{"formula": "the reaction Ir(hfac)(CO)2* → Ir(CO)2* + hfac* on Ir(211) precovered with 7.7 NH per nm²", "case": "1.82 nm² cell, hfac: hexafluoroacetylacetonate", "xc": "rev-vdW-DF2", "remark": "this method missed its lab check on clean surfaces' barriers; the barrier may be far too high, as the path may not begin at the reactant's lowest pose; DFT didn't follow the whole path; it binds differently on the clean surface", "ΔETS relative to the clean surface (gas-phase reference for both) [eV]": 3.01}
{"formula": "CH3CH2I* dissociation to CH3CHI* and H* on the Mo(110) surface with 2.3 preadsorbed EtCp ligands per nm²", "case": "periodic surface cell of 1.75 square nanometres", "xc": "RPBE//rev-vdW-DF2", "remark": "the clean surface's value is doubtful; a reactant or product has no intact minimum; the clean surface's cell may differ in width; further bonds break past the saddle", "ΔETS relative to the clean surface (gas-phase reference for both) [eV]": 1.99}
{"formula": "α-H elimination from adsorbed CpRu(CO)2(C2H5) to CpRu(CO)2(CHCH3)* + H* on Ru(10-15) precovered with 4.1 C2H5/nm²", "case": "periodic surface cell of 1.69 square nanometres", "xc": "optB88-vdW//rev-vdW-DF2", "remark": "the same calculation in rev-vdW-DF2 missed its lab check on clean surfaces' barriers; it binds differently on the clean surface", "ΔETS relative to the clean surface (gas-phase reference for both) [eV]": 0.78}
{"formula": "reaction AlH(CH3)2* → Al(CH3)2* + H* on Al-terminated θ-CuAl2(001) precovered with 1.1 iPr-amd per nm²", "case": "1.83 nm² cell, iPr-amd: N,N'-diisopropylacetamidinate", "xc": "optB88-vdW//rev-vdW-DF2", "remark": "the same calculation in rev-vdW-DF2 missed its lab check on clean surfaces' barriers; the clean surface's cell may differ in width", "ΔETS relative to the clean surface (gas-phase reference for both) [eV]": -0.04}